Q: What does PBE0-D3(BJ) give for gaseous Ru(Me-amd)2(CO)2 (Me-amd: N,N'-dimethylacetamidinate)?
A: The r_min(Ru–N) from the Ru center to the ligand is 2.080 Å, the longest Ru-N bond length from the central atom to a ligand is 2.122 Å, the distance from the Ru center to the coordinated C atom is 1.858 Å, the central-atom Ru partial charge, IAO scheme is 0.82 e and the Bader atomic charge at the Ru centre is 1.23 e.

Task: estimate the PBE0-D3(BJ) result for gaseous Ru(iPr-amd)2(CO)2 (iPr-amd: N,N'-diisopropylacetamidinato).
Answer: shortest Ru-N bond in the coordination sphere of the central atom 2.091 Å, longest Ru-N bond length, centre to ligand 2.142 Å, interatomic distance between the central ruthenium atom and the carbon atom of the ligand 1.853 Å, intrinsic atomic orbital partial charge on the central ruthenium 0.81 e and atoms-in-molecules (AIM) charge of the central Ru atom 1.22 e